We ran PBEsol (partly with r2SCAN force constants) + T-matrix and Boltzmann transport on Hf$_{\mathrm{Mg}}$ in MgO (q = +1, 1 unpaired spin, without phonon-carrier scattering) (remark: the same calculation in r2SCAN missed its lab check on dopants that give free carriers; the defect's scattering is probably a little low; leaves out scattering by the defect's spin or reorientation; the force constants are rough; sensitive to a small gap between the defect's levels) and found that its lattice thermal conductivity at 300 K (1e17 defects/cm³) is 54.2 W/(m K), its lattice thermal conductivity at 300 K (1e18 defects/cm³) is 53.5 W/(m K), its lattice thermal conductivity at 300 K (1e19 defects/cm³) is 48.6 W/(m K), its lattice thermal conductivity at 300 K (1e20 defects/cm³) is 31.7 W/(m K) and its lattice thermal conductivity at 300 K (1e21 defects/cm³) is 10.5 W/(m K).